| crystal | space group | system | experiment | functional | result |
|---|---|---|---|---|---|
| SnSTe | No. 6 | atomically thin sheet, 1 layer | - | DFT (LDA) | density of states within about 0.2 eV of the Fermi level 0.318 states/eV per atom |
| magnesium cadmium zinc oxide MgCdZn4O6 | No. 8 | neutral O self-interstitial (O_i), 24-atom cell, from the pure elements | - | SevenNet-l3i5 (machine-learned potential) | formation energy 1.81 eV |
| corundum-type In2O3 | R-3c | - | optical gap 3.7 eV (corundum (α)) | revPBE+D3(BJ) | theoretical band gap 1.32 eV |
| gallium aluminum nitride GaAl5N6 | No. 8 | C substituting for N (C_N) (site 1 of 6), 16.7% C | - | DFT-PBEsol | theoretical widest gap near the Fermi level 2.325 eV; theoretical gap between filled and empty levels 0.000 eV |
| scandium indium gallium oxide ScIn6GaO12 | No. 146 | - | - | DFT-PBEsol | energy of mixing from In3GaO6 and ScIn3O6 in the R32 structure 2.272 meV/atom |
| ilmenite NiTiO3 | No. 148 | - | - | HSE03 | theoretical band gap 3.72 eV |
| Mn3Pt intermetallic | No. 194 | - | - | DFT (r2SCAN) | formation energy 0.14 eV/atom |
| CoAgAl intermetallic | No. 156 | Cd substituting for Ag (Cd_Ag), 1 in 9 | - | DFT-PBEsol | lattice constant a 2.773 Å; lattice constant c 6.316 Å; mean distance from the doped site to its 12 nearest neighbours 2.851 Å; change in volume per atom 1.337 % |